First-principles data

| Formula | Space group | Theory | Valence-band separation Ev1 − Ev2 [eV] |
|---|---|---|---|
| Sr2TeO5 | Cmcm | r2SCAN | 0.00 |
| ordered Rb1.5Na0.5BeH4 | P-3m1 | r2SCAN | 0.44 |
| LiTaO3 | Pnma | r2SCAN | 0.00 |
| Na3TeCl7 | Cm | r²SCAN+rVV10 | 0.21 |
| K3Tl3HgBr8 | R-3m | r²SCAN+rVV10 | 0.10 |
| Li3Er2ScSe6 | C2/m | r2SCAN | 0.00 |
| Cs3Mg2SnCl9 | P-3m1 | r²SCAN+rVV10 | 1.24 |
| Pb4Bi2S7 | R-3m | r²SCAN+rVV10 | 0.33 |
| Li2AuNpO6 | C2/m | r2SCAN | 0.04 |
| FrNi2Se3 | R-3m | r²SCAN+rVV10 | 0.00 |
| CsLi2ScI6 | R-3 | r²SCAN+rVV10 | 0.00 |
| strontium yttrium tantalate (Sr2YTaO6) | Fm-3m | r2SCAN | 0.00 |
| KAsP2O8 | R-3 | r2SCAN | 0.00 |
| beta-Cs2I4O11 | - | r2SCAN | 0.02 |
| LaCoTeO6 | P312 | r²SCAN+U | 0.08 |
| germanium selenide (GeSe) | I4/m | r²SCAN+rVV10 | 0.01 |
| NaBaLaBr6 | P-31c | r²SCAN+rVV10 | 0.00 |
| Ba4MgRe2O12 | R3m | r2SCAN | 0.08 |
| Rb2ZnTiS4 | Fddd | r²SCAN+rVV10 | 0.00 |
| LiBaLaS3 | Pnma | r²SCAN+rVV10 | 0.00 |
| KAuTe2 | P4/mbm | r²SCAN+rVV10 | 0.12 |
| Cs2Li2CeO4 | C2/m | r2SCAN | 0.16 |
| C2H2Cs2N10 | P212121 | r²SCAN+rVV10 | 0.00 |
| SrLa5F17 | Cm | r2SCAN | 0.00 |
| Rb2AgAuCl6 | I4/mmm | r²SCAN+rVV10 | 1.32 |
| AcGaO3 | Pm-3m | r2SCAN | 0.00 |
| Bi2Pd2O7 | Fd-3m | r2SCAN | 0.00 |
| Pr4(SeO3)2(SeO4)F6 | C2/c | r2SCAN | 0.00 |
| lithium tetrabromoaluminate (LiAlBr4) | P-42c | r²SCAN+rVV10 | 0.13 |
| TlLaSe2 | R-3m | r²SCAN+rVV10 | 0.97 |
| CsRbNaBP2 | C2/m | r²SCAN+rVV10 | 0.10 |
| Ra3SeO6 | R-3 | r2SCAN | 0.00 |